Calculations on BaCu2O2 (No. 141) with r2SCAN+rVV10 yield a B0 of 80 GPa.